Calculated properties

According to r2SCAN+rVV10//rev-vdW-DF2, AlHBr adsorbed on Mo(110) (remark: the same calculation in rev-vdW-DF2 missed its lab check; a bond is so stretched that an adsorbate may be little more than its pieces; some starts fell apart, so it may be short-lived) has a formation energy using bulk aluminum and the gas-phase HBr molecule as references of -3.02 eV.

At the optB88-vdW//rev-vdW-DF2 level, AlH₂Br_ads → AlHBr_ads + H_ads on aluminum-terminated Al₃Ti(110) (remark: the same calculation in rev-vdW-DF2 missed its lab check) shows a forward barrier E_a,fwd, referenced to the adsorbed reactant of 0.43 eV and an energy of the activated complex relative to the reactant in the gas phase of -1.47 eV.

At the rev-vdW-DF2 on r2SCAN+rVV10 geometries level, lone tungsten atom on a free-standing one-layer 1T-TiS₂ membrane with two S vacancies, one in each face and as near each other as possible (remark: not checked against measurements; the empty opening is metastable; a trap on the path costs more to leave; assumes that the spin changes freely) shows a penetration barrier through the sheet from the landing site of 1.11 eV.

According to r2SCAN ΔSCF on r2SCAN+rVV10 geometries, an S atom (bonded to 3 Cu of the surface) of reacted COS (split into CO (on Cu) and S (on Cu)) on bare Cu(111) surface (at a coverage of 1.14/nm²) (remark: its lab check passed, but had no case like this; other products may be lower) has an E_B(S 2p3/2) (E_F = 0, calibrated to one experimental line) of 160.59 eV.